Formula  Symmetry  System  Theory  Remark  Result
Zn₅CdO₆  P3m1  neutral point defect V(O) (site 6 of 6), relative to the pure elements, supercell of 36 atoms  optB88-vdW  doubtful: it includes the strain energy of another functional's geometry  energy of formation 4.87 eV
Mo2SSe3  P3m1  neutral S-on-Mo antisite (next to 3 S and 3 Se), 24-atom cell  HSE  -  computed widest band gap in the vicinity of the Fermi level 0.416 eV; computed HOMO-LUMO gap 0.416 eV; M_tot per cell 2 μ_B; maximum site-projected spin moment 0.258 μ_B
ordered Sn₀.₅Si₀.₅C(112̄0) surface  R3m  6.6 Å thick film  LDA  -  E_vac − E_CBM 4.86 eV
ordered InSe₀.₅S₀.₅  Cm  2D form, number of layers: 1  r2SCAN+D3(BJ)  doubtful  E_vac − E_CBM 3.63 eV
Cs₂SBr₃I₃  R3m  -  LDA  doubtful  me* 0.23 m0
AlGaNP(112̄0) surface  P3m1  5.3 Å thick film  HSE  -  IP 5.97 eV
zinc-blende GaN  F-43m  Ge substituting for Ga, 1 in 16  GGA-PBEsol  doubtful  substitution energy 1.95 eV
Ga5P3As2  R3m  (11-20) surface, 7.9 Å film  PBEsol+D3(BJ)  -  E_vac − E_CBM 4.09 eV
ordered GeS₀.₅Se₀.₅  -  2D form  r²SCAN  -  IP 4.92 eV
ordered Sn₀.₁₂₅Si₀.₃₇₅Ge₀.₅  P4̄3m  -  r²SCAN  -  length of lattice vector a 5.685 Å
MnB2VO6  R-3  -  GGA-PBE  -  length of lattice vector a 4.672 Å; lattice constant c 14.78 Å
ordered Ge₁.₅Si₁.₅N₄  P6̄  neutral point defect Si(Ge), 28-atom simulation cell  HSE06@PBE  -  computed widest band gap in the vicinity of the Fermi level 4.455 eV; computed HOMO-LUMO gap 4.455 eV
TiSiGe  P2/c  -  GGA-PBEsol  -  average volume per atom 14.6 Å³/atom
Al₂Zn(001) surface  Immm  4.2 Å thick film  LDA  doubtful: it includes the strain energy of another functional's geometry  surface energy γ 1.11 J m⁻²
ordered InP₀.₆Sb₀.₄  Cm  neutral point defect V(P) (site 3 of 3), relative to the pure elements, supercell of 30 atoms  PET-MAD-S 1.6 (machine-learned potential)  -  energy of formation 2.73 eV
SnVNb₂  Ama2  -  GGA-PBE  -  average volume per atom 17.7 Å³/atom
ordered Sn₀.₅Ge₀.₂₅Si₀.₂₅  P3m1  -  r²SCAN  -  length of lattice vector a 4.277 Å; lattice constant c 14.15 Å
SnSe2  I-42d  (110) surface, 8.2 Å film  GGA-PBEsol  -  average distance from each atom to its closest neighbor 2.478 Å; geometric slab thickness excluding atomic radii 7.378 Å; minimum interatomic distance 2.347 Å
Pb6S5Se  P-3m1  Cu substituting for Pb (site 3 of 3), 5.56% Cu  WC  doubtful  M_tot per cell 0.042 μ_B; maximum site-projected spin moment 0.006 μ_B
Al₉Nb₂Ti(100) surface  C2/m  13.6 Å thick film  PET-OMat-S (machine-learned potential)  -  surface energy γ 1.57 J m⁻²
CuSr₂O₃(001) surface  Immm  12.7 Å thick film  GGA-PBE  doubtful  density of electronic states g(E) within roughly 0.2 eV on either side of the Fermi level 0.118 states/eV per atom
AlB₂P₂As(010) surface  Imm2  6.9 Å thick film  PET-OMat-S+D3(BJ) (machine-learned potential)  -  surface energy γ 1.32 J m⁻²
NbMoS₂Se₂  P3m1  -  PBE+D3(BJ)  -  density of electronic states g(E) within roughly 0.4 eV on either side of the Fermi level 0.386 states/eV per atom
SnMgAs₂(112̄0) surface  R3m  6.5 Å thick film  vdW-DF-cx  -  E_vac − E_CBM 5.03 eV
Sn₂GeSe₆  C2/m  2D form, layer count 2  LDA  -  E_vac − E_CBM 5.58 eV
ordered Ta₀.₇₅Nb₀.₂₅Se₂  -  2D form  GGA-PBEsol  doubtful: the cell and its end members may not have kept one structure  ΔE_mix vs. isostructural 2D TaSe₂ and 2D NbSe₂ -1.409 meV atom⁻¹
SnCu₃(0001) surface  P6₃/mmc  8.6 Å thick film  PET-OMat-S (machine-learned potential)  -  surface energy γ 0.96 J m⁻²
VSi₂  -  (0001) slab, t ≈ 8 Å, outermost V atoms replaced with Ta  GGA-PBEsol  -  density of electronic states g(E) within roughly 0.2 eV on either side of the Fermi level 0.704 states/eV per atom
ordered Sr₀.₅Ca₀.₅MgO₄  P1̄  -  GGA-PBE  -  average volume per atom 12.1 Å³/atom
TiVSe2Te2  Pm  sheet, 2 layers  LDA  -  computed bandgap 0.00 eV
CdZn₂Mg₃O₆(101̄0) surface  P31m  10.0 Å thick film  r²SCAN  -  IP 6.06 eV
ordered SnS₀.₅Te₀.₅(112̄0) surface  R3̄m  8.5 Å thick film  GGA-PBEsol  -  computed min. direct gap 0.692 eV